Simulation summary

Crystal, Symmetry, Case, Functional, Remark, Energy of formation [eV]
Cd2HgZnTe4, "Pmm2, orthorhombic", "neutral zinc monovacancy (VZn), 32-atom cell, from the pure elements", r2SCAN, doubtful, 2.34
In7GaP7Sb, Cm, "neutral In interstitial, 32-atom cell, from the pure elements", r2SCAN, -, 3.31
Sc4PtAu3, "Pmmm, orthorhombic", "neutral gold-on-scandium antisite defect (AuSc) (next to 8 Au), 32-atom cell, from the pure elements", SevenNet-0 (machine-learned potential), -, 0.17
Pt5Pd3, "R-3m, rhombohedral", "neutral platinum monovacancy (VPt) (site 1 of 3), 32-atom cell, Pd-rich", rVV10, doubtful: it includes the strain energy of another functional's geometry, 0.71
PtBiSb, "P213, cubic", "neutral platinum-on-bismuth antisite defect (PtBi), 24-atom cell, from the pure elements", HSE06, doubtful: it includes the strain energy of another functional's geometry, 1.56
Nb2VMo, "F-43m, cubic", "neutral molybdenum-on-niobium antisite defect (Mo_Nb) (next to 4 Mo and 4 Nb), 32-atom cell, from the pure elements", PET-OMAD-S (machine-learned potential), -, -0.26
TiW6, R-3m, "neutral W vacancy (next to 3 Ti and 11 W), 28-atom cell, Ti-rich", r²SCAN+SOC, -, 4.91
YCuAs2, "C2/m, monoclinic", "neutral oxygen in an interstitial position (O_i), 32-atom cell, from the pure elements", SevenNet-l3i5 (machine-learned potential), -, -1.65
LiIO3, "P3, trigonal", "neutral lithium monovacancy (VLi), 30-atom cell, from the pure elements", PBEsol+D3(BJ), doubtful: it includes the strain energy of another functional's geometry, 4.87
Hf4Zr4C7N, "Cm, monoclinic", "neutral carbon monovacancy (VC) (site 3 of 7), 48-atom cell, from the pure elements", HSE06, doubtful: it includes the strain energy of another functional's geometry, 1.83
Mg6CdZnO8, "C2/m, monoclinic", "neutral fluorine in an interstitial position (F_i), 32-atom cell, from the pure elements", r2SCAN, -, 0.49
Hg3Zn5Te8, "Cm, monoclinic", "neutral mercury monovacancy (VHg) (site 2 of 2), 32-atom cell, from the pure elements", PBEsol, -, 1.44
V6WGe, "Pm-3, cubic", "neutral germanium monovacancy (v_Ge), 32-atom cell, from the pure elements", PBEsol, -, 5.00
B6N3P2As, "P3m1, trigonal", "neutral nitrogen monovacancy (VN) (site 3 of 3), 48-atom cell, from the pure elements", LDA, doubtful: it includes the strain energy of another functional's geometry, 4.53
ScFeSi, "P4/nmm, tetragonal", "neutral silicon monovacancy (VSi), 24-atom cell, from the pure elements", r2SCAN, doubtful, 3.06
LaYRu4, F-43m, "neutral Ru-on-Y antisite, 24-atom cell, from the pure elements", optPBE-vdW, doubtful: it includes the strain energy of another functional's geometry, 3.25